Calculations on plasma-free ALD of Mo5Si3 on the Si-terminated (110) face of Mo5Si3 with alternating Mo((CH3)3CN)2(N(CH3)2)2 and Si3H8 pulses, Mo((CH3)3CN)2(N(CH3)2)2 first (doses: 10 Pa for 2 s then 100 Pa for 10 s, with 5 s purges) with a mean-field microkinetic model on optB88-vdW//rev-vdW-DF2 (worse than guessing on published processes) (remark: this model missed its lab check; growth from the precursor alone may be false; the model has no sink for the precursor's carbon, so any that stays limits growth; saturation is unsure, as dense layers rebuild the surface; no growth of Mo5Si3, with solid SiC favoured; that may be false, as this functional puts deposition too far uphill) yield a net Mo growth per cycle (200 °C) of 0.013 atoms/nm² and a net Si growth per cycle (200 °C) of 0.026 atoms/nm².

Calculations on thermal ALD MoSi2 from Mo(PF3)6 + SiH3CH3 (in that order) on Mo/Si-terminated tetragonal MoSi2(110) (doses: 10 Pa for 2 s then 100 Pa for 10 s, with 5 s purges) with a mean-field microkinetic model on RPBE//rev-vdW-DF2 (worse than guessing on published processes) (remark: this model missed its lab check; saturation is unsure, as dense layers rebuild the surface; no growth of MoSi2, with solid C favoured; that may be false, as this functional puts deposition too far uphill) yield a net Mo growth per cycle (100 °C) of 0.00 atoms/nm², a net Si growth per cycle (100 °C) of 0.00 atoms/nm², a net Mo growth per cycle (200 °C) of 0.00 atoms/nm², a net Si growth per cycle (200 °C) of 0.00 atoms/nm², a net Mo growth per cycle (300 °C) of 0.00 atoms/nm² and a net Si growth per cycle (300 °C) of 0.00 atoms/nm².